{"compound": "tetragonal BVO", "space_group": "P-4m2, No. 115", "method": "WC", "density of states within about 0.2 eV of the Fermi level [states/eV per atom]": 0.328}